First-principles data

1. HgCd2O3 (Imm2): HSE06 theoretical least direct gap 0.31 eV, theoretical band gap with spin-orbit coupling 0.25 eV, theoretical least direct gap with spin-orbit coupling 0.25 eV
2. LiCeBrCl<sub>4</sub> (C2/m): r²SCAN+rVV10 theoretical least direct gap 0.71 eV
3. RbLiNpBr<sub>6</sub> (P-31c): HSE06 theoretical least direct gap 3.27 eV
4. Ca3Pa2MgP6 (C2/m): HSE06 theoretical least direct gap 1.53 eV, theoretical band gap with spin-orbit coupling 1.43 eV, theoretical least direct gap with spin-orbit coupling 1.50 eV
5. NaLi2CeBr6 (R3): HSE06 theoretical least direct gap 4.83 eV
6. Li<sub>2</sub>Pd(OH)<sub>6</sub> (P-3): r²SCAN+rVV10 theoretical least direct gap 2.48 eV
7. Y3O4Cl (Cmcm): GW (G0W0 from r²SCAN) theoretical least direct gap 6.36 eV, quasiparticle weight at valence top 0.77, quasiparticle weight at conduction bottom 0.85, theoretical band gap with spin-orbit coupling 6.36 eV, theoretical least direct gap with spin-orbit coupling 6.36 eV
8. C<sub>6</sub>H<sub>10</sub>N<sub>2</sub>O<sub>2</sub> (P-1): r²SCAN+rVV10 theoretical least direct gap 4.84 eV
9. AlO(OH) (Pmn21): HSE06 theoretical least direct gap 7.86 eV, theoretical band gap with spin-orbit coupling 7.86 eV
10. Na<sub>3</sub>HoTm<sub>2</sub>S<sub>6</sub> (C2/m): HSE06 (remark: 4f levels left out) theoretical least direct gap 3.68 eV
11. LiCaSb (Pnma): HSE06 theoretical least direct gap 1.22 eV, theoretical band gap with spin-orbit coupling 1.06 eV, theoretical least direct gap with spin-orbit coupling 1.06 eV
12. BaSn<sub>2</sub>F<sub>6</sub> (C2/c): HSE06 theoretical least direct gap 5.05 eV, theoretical band gap with spin-orbit coupling 4.89 eV, theoretical least direct gap with spin-orbit coupling 5.03 eV